NdWN$_3$ (Pna2$_1$, orthorhombic) by HSEsol -> density 10.02 g/cm³, energy above competing phases -64 meV/atom
GaSi$_2$PO$_2$N$_4$ (I-42d, tetragonal) by DFT-r2SCAN -> density 3.68 g/cm³, energy above competing phases 84 meV/atom, cohesive energy 5.42 eV/atom
SrCdO₂ (No. 141) by DFT-r2SCAN -> density 6.41 g/cm³, energy above competing phases 12 meV/atom, cohesive energy 4.24 eV/atom
calcium-ferrite-type CaGa$_2$O$_4$ by DFT-r2SCAN -> density 5.63 g/cm³, energy above competing phases 8 meV/atom, cohesive energy 5.18 eV/atom